formula, method, remark, result
CdZnTe2(110) contacted by ZrGe2, r2SCAN with HSE06 band edges, this method failed a lab check: a barrier's change between two contacts on one III–V crystal; this method failed a lab check: a barrier's change between two nitrides or other such compounds on Si or Ge, n-SBH 0.53 eV; p-SBH 0.95 eV
AlGaN2(000-1) contacted by Ti2Ga, r2SCAN with HSE06 band edges, this method failed its lab check, n-SBH 0.86 eV; p-SBH 3.33 eV
a-Zr0.6Ti0.4O2/ML MoS2, r2SCAN with hybrid band edges, a learned potential made the glass; this method failed its lab check, electron tunneling barrier 1.187 eV; hole tunneling barrier 1.716 eV
film of Ti2N(110) (P4_2/mnm) on ZnTe(110) (F-43m), r2SCAN+rVV10 with HSE06 band edges, this method failed a lab check: a barrier's change between two metals on one substrate, n-SBH 0.88 eV; p-SBH 1.15 eV
Mo(110)–ML WSi2N4 interface, r2SCAN+rVV10 with HSE06 band edges, "this method failed a lab check: a barrier's change between two contacts, against spectra", n-SBH 0.304 eV; p-SBH 2.39 eV
3C-SiC(110) contacted by MgRh, r2SCAN with HSE06 band edges, this method failed its lab check, n-SBH 0.68 eV; p-SBH 1.54 eV
Si(110) contacted by Y3Au2, r2SCAN with HSE06 band edges, this method failed its lab check, n-SBH 0.47 eV; p-SBH 0.65 eV
GaN(000-1) contacted by Er5Ga3, r2SCAN with HSE06 band edges, this method failed its lab check; 4f levels left out, n-SBH 0.24 eV; p-SBH 2.91 eV